- V₃Cr₄W₅ in Imm2, no. 44: r2SCAN volume 14 Å³ per atom
- Rh₂PtNiAl₄ in R3̄m, no. 166: MACE-MPA-0 (machine-learned potential) (remark: doubtful: the cell is unstable against strain in DFT) bulk modulus 189 GPa
- M-type lutetium tantalate: LDA (remark: doubtful: it includes the strain energy of another functional's geometry) energy of formation -3.6 eV per atom
- Si4GeSn3 in P-43m: TM energy of formation 0.1 eV per atom
- NaLiBe2As2 in P-3m1: PET-OMat-S (machine-learned potential) energy of formation -0.4 eV per atom
- Ti3Fe2Ga in P4/mmm: HSE06 (remark: without LO-TO splitting) top optical phonon 359 cm⁻¹
- K2Li2SeTe in P4mm: r2SCAN+D3(BJ) hole mass (harmonic mean over directions) 0.929 m_e
- dhcp palladium in P6₃/mmc, no. 194, +0.8% uniaxial strain along [11-20]: r2SCAN lowest optical phonon at the zone centre (negative if imaginary) 46.33 cm⁻¹
- HfVPtS₆ in P3m1, no. 156: rVV10 energy of formation -1.0 eV per atom
- Ba₂Li₃Ge in R3̄m, no. 166, on the lattice of Ba2Mg3Ge: r2SCAN lowest optical phonon at the zone centre (negative if imaginary) -78.81 cm⁻¹
- CdIn2TeSSe2 in P1: r2SCAN+D3(BJ) hole mass (harmonic mean over directions) 0.320 m_e, energy of mixing from CdIn2S2Se2 and CdIn2Te2Se2 in the C2 structure 3.805 meV/atom
- Cs₂CaCdSb₂ in P4̄m2, no. 115: LDA calculated smallest direct gap 0.657 eV
- Pd₃Cu in Pm3̄m, no. 221: MACE-MPA-0 (machine-learned potential) volume 15 Å³ per atom
- Zr2NbMo5 in C2/m: r2SCAN density 9.137 g/cm³, mean distance to the nearest neighbour 2.775 Å, lattice constant a 6.497 Å, lattice constant b 8.999 Å, lattice constant c 5.635 Å, β of the conventional cell 123.6 °
- V₅RhAl₂ in P4̄m2, no. 115: r2SCAN (remark: doubtful) resistivity from phonons at 300 K (in the basal plane) 80.56 μΩ cm, resistivity from phonons at 300 K (along c) 163.5 μΩ cm, electron-phonon coupling constant λ 0.355, electrons' mean free path at 300 K 3.444 nm
- Hf₅Te in C2/m, no. 12: MACE-MPA-0 (machine-learned potential) (remark: doubtful: it relaxed to a cell whose proportions differ from the given one's by over 8%) lowest optical phonon at the zone centre (negative if imaginary) 22.04 cm⁻¹